Task: estimate the DFT-r2SCAN result for Ag2CdGeS4 in I-42m.
Answer: cell volume per atom 23.0 Å^3/atom

Q: What does MACE-MPA-0 (machine-learned potential) give for the (11-20) face of trigonal CrMo2N4V in P3m1, No. 156 (d_slab = 4.2 Å)?
A: The surface energy per unit area is 1.93 J m⁻².

Q: What does DFT-PBEsol give for a neutral vacancy on the Nb sublattice (V_Nb) in monoclinic lanthanum orthoniobate in P2/c, No. 13 (24-atom supercell)?
A: The net spin magnetization integrated over the cell is 5 Bohr magnetons and the maximum local spin moment is 0.808 Bohr magnetons.

Q: What does TASK give for tetragonal Li2MgS4Si in I-42m, No. 121?
A: The electron effective mass m* is 0.51 m_0.

Task: estimate the DFT-r2SCAN result for a neutral As-on-In antisite defect (As_In) (site 4 of 7) in monoclinic As3In7P4 in Cm, No. 8 (42-atom supercell).
Answer: mean radial shift ⟨Δr⟩ of the defect's first neighbours (negative if inward) -0.017 angstrom and maximum change in position of a host atom 0.044 angstrom

Task: estimate the DFT-PBEsol result for the (010) face of monoclinic O5TiW in Cm, No. 8 (d_slab = 9.4 Å).
Answer: electron affinity (EA) 5.54 eV

Q: What does HSE03 give for the (110) face of tetragonal Ag3Cu in P4/mmm, No. 123 (d_slab = 6.0 Å) (remark: doubtful: it includes the strain energy of another functional's geometry)?
A: The surface energy per unit area is 0.92 J m⁻².

Task: estimate the vdW-DF-cx result for Sc replacing Fe (Sc_Fe) in rhombohedral FeLa2LiO6 in R-3, No. 148 (1-in-4 replacement) (remark: not the ground state; doubtful: it includes the strain energy of another functional's geometry).
Answer: ΔE_sub -1.48 eV

Q: What does rSCAN give for the (11-20) face of trigonal CrRbSe2 in P-3m1, No. 164 (d_slab = 7.6 Å)?
A: The electron affinity (EA) is 3.12 eV.

Task: estimate the WC result for tetragonal GeHfTa in I4/mmm, No. 139.
Answer: average DOS within approximately ±0.2 eV of the Fermi level 0.432 states/eV per atom

Q: What does r²SCAN+SOC give for the (100) face of tetragonal HfMgZn in P4/nmm, No. 129 (d_slab = 8.0 Å)?
A: The work function is 3.50 eV.

Task: estimate the PET-MAD-S 1.6 (machine-learned potential) result for orthorhombic Ag6Au2Sb in Immm, No. 71.
Answer: arithmetic mean of the Voigt and Reuss shear moduli 19.18 GPa, E_Hill 53.81 GPa, Hill-averaged Poisson ratio 0.403, polycrystalline longitudinal elastic wave velocity v_l 3.185 km s⁻¹, polycrystalline shear wave velocity 1.285 km s⁻¹ and Θ_D (elastic) 163.9 K

Task: estimate the PET-OMat-S (machine-learned potential) result for a neutral Zr vacancy (site 2 of 3) in Zr3CrAl2C2 in P3m1 (32-atom cell, from the pure elements).
Answer: formation energy 4.52 eV

Task: estimate the DFT (LDA) result for As replacing Sn (As_Sn) in 4H-stannic sulfide in P6_3mc, No. 186 (1-in-8 replacement) (remark: doubtful: it includes the strain energy of another functional's geometry).
Answer: ΔE_sub 1.50 eV

Q: What does DFT-r2SCAN give for In2AlP3 in Pm?
A: The unit-cell edge length a is 7.057 angstrom, the unit-cell parameter b is 4.070 angstrom and the lattice constant c is 9.972 angstrom.

Task: estimate the MGGAC result for a neutral Yb vacancy in YbIr2 in Fd-3m (24-atom cell) (remark: doubtful: the average over energy may be far from the value at the Fermi level itself, and can even change the other way).
Answer: average DOS within approximately ±0.4 eV of the Fermi level 0.803 states/eV per atom